DFT results

Crystal & Symmetry & Method & Result \\
\hline
Ca$_{2}$Au$_{3}$InGe$_{4}$ & P$\bar{4}$m2, tetragonal & DFT (r2SCAN) & magnitude of the In quadrupole coupling constant 141 MHz; frequency of the uppermost In NQR line 23.5 MHz \\
Pd$_{5}$Si & Cm, monoclinic & DFT (r2SCAN) & mean atoms-in-molecules (AIM) charge on Pd -0.21 e; mean atoms-in-molecules (AIM) charge on Si 1.04 e \\
Sn$_{5}$GeSe$_{6}$ & C2/m, monoclinic & hybrid DFT (HSE06) & calculated band gap including spin-orbit coupling 0.14 eV \\
YPd$_{3}$As$_{2}$ & C2/m, monoclinic & DFT (r2SCAN) & As 4p electron count per atom (filled states) 3.7; E$_{F}$-referenced center of mass of the occupied As 4p partial DOS -4.34 eV \\
AgCuHgF6 & P42nm & DFT (r2SCAN) & E$_{f}$ -1.57 eV per atom \\
Rb2NbBr5Cl & I4mm & r²SCAN+rVV10 shifted to the HSE06 gap & n$_{∞}$ 1.94; high-frequency dielectric constant 3.78; refractive index at 589 nm 2.03; Δn(λ → ∞) 0.057; birefringence (λ = 589 nm) 0.079; photon energy hν at the 1 per micron onset of direct absorption 1.80 eV \\
AgBi$_{2}$SbS$_{5}$ & Cmc2$_{1}$, orthorhombic & r²SCAN+rVV10 shifted to the HSE06 gap & index of refraction for a-polarized light (589 nm) 4.66; index of refraction along b at a wavelength of 589 nm 4.08; refractive index n$_{c}$ at 589 nm 3.82 \\
MgIr3 & Cmmm & DFT (r2SCAN) & real permittivity ε′ at 633 nm -21; imaginary part of the dielectric function at 633 nm 25 \\
Ca6RhAg2 & P-62m & DFT (r2SCAN) & worst-axis ρ$_{0λ}$ 35.6 ×10⁻¹⁶ Ω m² \\
Nd$_{2}$AlGe$_{6}$ & C2/m, monoclinic & DFT (r2SCAN) & Nd 5d electron count per atom (filled states) 2.3; E$_{F}$-referenced center of mass of the occupied Nd 5d partial DOS -2.88 eV; Al 3p electron count per atom (filled states) 1.9; E$_{F}$-referenced center of mass of the occupied Al 3p partial DOS -5.05 eV; Ge 4s electron count per atom (filled states) 1.3; E$_{F}$-referenced center of mass of the occupied Ge 4s partial DOS -8.94 eV \\
V$_{2}$Cr$_{4}$Ge$_{3}$C$_{3}$ & C2/c, monoclinic & DFT (r2SCAN) & mean atoms-in-molecules (AIM) charge on V 1.32 e; mean atoms-in-molecules (AIM) charge on Cr 1.03 e; mean atoms-in-molecules (AIM) charge on Ge -0.64 e; mean atoms-in-molecules (AIM) charge on C -1.62 e \\
V$_{4}$RuRh$_{3}$ & Pmc2$_{1}$, orthorhombic & DFT (r2SCAN) & avg. Bader vol. (V) 9.6 Å^3; avg. Bader vol. (Ru) 17.3 Å^3; avg. Bader vol. (Rh) 17.5 Å^3 \\
Ag3ZnF6 & P21/c & DFT (r2SCAN) & calculated VBM–CBM gap 0.41 eV \\
CrMn$_{2}$Ni$_{9}$ & P4/mmm, tetragonal & DFT (r2SCAN) & site-resolved magnetic moment (Cr) 2.30 μ_B; site-resolved magnetic moment (Mn) 3.56 μ_B \\
MgGa$_{6}$Sn & P4/mmm, tetragonal & DFT (r2SCAN) & reflectance at 450 nm 90 %; reflectance at 550 nm 90 %; reflectance at 633 nm 89 %; reflectance at 650 nm 89 % \\
SrO$_{2}$ (strontium dioxide) & C2/c, monoclinic & DFT (r2SCAN) & magnitude of the O quadrupole coupling constant 18.5 MHz; frequency of the uppermost O NQR line 5.53 MHz \\